Computed values

[GFN1-xTB (tight binding)] anti-CdI2-type dititanium oxide: density of states within about 0.2 eV of the Fermi level = 2.029 states/eV per atom, mean Fermi velocity = 0.802 10⁵ m/s
[DFT (r2SCAN)] body-centered cubic silver (remark: doubtful): density of states within about 0.2 eV of the Fermi level = 0.270 states/eV per atom
[LAK] orthorhombic PbSi2C2Sn (space group Imm2, No. 44), under 3 GPa pressure: density of states within about 0.2 eV of the Fermi level = 0.139 states/eV per atom
[DFT-PBEsol] B2 CaCd, cell parameters taken from CaIn: density of states within about 0.2 eV of the Fermi level = 0.686 states/eV per atom, mean Fermi velocity = 6.869 10⁵ m/s
[DFT (r2SCAN)] titanium nitride (TiN): density of states within about 0.2 eV of the Fermi level = 0.407 states/eV per atom, mean Fermi velocity = 7.350 10⁵ m/s
[DFT-PBEsol] Sr2RuNbO6 (space group I4/m): density of states within about 0.2 eV of the Fermi level = 0.336 states/eV per atom, spin polarisation near the Fermi level = -71.04 %, largest spin moment on one atom = 0.744 μB
[DFT-PBEsol] cubic NaInO (space group F-43m, No. 216) (remark: doubtful): density of states within about 0.2 eV of the Fermi level = 0.143 states/eV per atom
[DFT-PBE] Hg3Sb2 (space group Pn-3m), on the lattice of Cd3Sb2 (remark: doubtful): density of states within about 0.2 eV of the Fermi level = 0.435 states/eV per atom
[MS2] AuAlH4 (space group Cmmm): density of states within about 0.2 eV of the Fermi level = 0.048 states/eV per atom
[LAK] trigonal Hf5MoC4 (space group P-3m1, No. 164), under 2 GPa pressure: density of states within about 0.2 eV of the Fermi level = 0.337 states/eV per atom
[r2SCAN+rVV10] PtTe2 (space group P-3m1), +2% uniaxial strain along [0001]: density of states within about 0.2 eV of the Fermi level = 0.390 states/eV per atom, mean Fermi velocity = 5.356 10⁵ m/s, energy relative to the unstrained cell = 0.789 meV/atom, uniaxial stress, positive in tension = 0.539 GPa
[DFT-PBE] rhombohedral Co2Cu3 (space group R-3m, No. 166), +1% biaxial strain in (0001), no Poisson relaxation: density of states within about 0.2 eV of the Fermi level = 0.876 states/eV per atom, spin polarisation near the Fermi level = -61.75 %, largest spin moment on one atom = 1.681 μB, energy relative to the unstrained cell = 3.020 meV/atom, mean in-plane stress, positive in tension = 4.001 GPa
[GFN1-xTB (tight binding)] tetragonal B3SbP4 (space group P-4m2, No. 115): density of states within about 0.2 eV of the Fermi level = 0.212 states/eV per atom
[optB88-vdW] cubic CdPtAgGa (space group F-43m, No. 216), cell parameters taken from InPtAgGa: density of states within about 0.2 eV of the Fermi level = 0.373 states/eV per atom, mean Fermi velocity = 9.033 10⁵ m/s
[SCAN] monoclinic tungsten diphosphide, [001] axis strained uniaxially by -2.4%: density of states within about 0.2 eV of the Fermi level = 0.300 states/eV per atom
[SCAN] Co5Pd (space group R32), -3% uniaxial strain along [1-100]: density of states within about 0.2 eV of the Fermi level = 0.708 states/eV per atom, spin polarisation near the Fermi level = -66.04 %, largest spin moment on one atom = 1.895 μB
[DFT (LDA)] GeSb2Te4 (space group R-3m) (remark: doubtful): density of states within about 0.2 eV of the Fermi level = 0.326 states/eV per atom
[DFT-PBE] Rh5Ni3 (space group Cmm2): density of states within about 0.2 eV of the Fermi level = 1.730 states/eV per atom, spin polarisation near the Fermi level = -1.73 %, largest spin moment on one atom = 0.431 μB
[LDA (VWN)] trigonal MoTiTe4 (space group P-3m1, No. 164): density of states within about 0.2 eV of the Fermi level = 0.498 states/eV per atom
[DFT (r2SCAN)] tetragonal TiZrCu (space group I4mm, No. 107): density of states within about 0.2 eV of the Fermi level = 0.543 states/eV per atom, mean Fermi velocity = 3.532 10⁵ m/s
[WC] tetragonal GeBiInTe4 (space group I-4m2, No. 119): density of states within about 0.2 eV of the Fermi level = 0.373 states/eV per atom
[DFT-PBE] tetragonal CuAl3 (space group I4/mmm, No. 139): density of states within about 0.2 eV of the Fermi level = 0.339 states/eV per atom, mean Fermi velocity = 12.79 10⁵ m/s
[DFT-PBEsol] MnAs (space group P63/mmc), on the lattice of MnSb: density of states within about 0.2 eV of the Fermi level = 0.515 states/eV per atom, mean Fermi velocity = 5.085 10⁵ m/s, spin polarisation near the Fermi level = 20.63 %, largest spin moment on one atom = 3.334 μB; vs measured: unstrained MnAs (NiAs type, P63/mmc): ordered moment = 3.5 μB (powder, for Mn, 130 K, magnetic form factor extrapolated to zero scattering vector, neutron diffraction)
[DFT-PBEsol] TaWTe4, 2D form, +1.5% equibiaxial in-plane strain: density of states within about 0.2 eV of the Fermi level = 0.663 states/eV per atom, energy relative to the unstrained cell = 3.937 meV/atom, mean in-plane stress, positive in tension = 1.247 N/m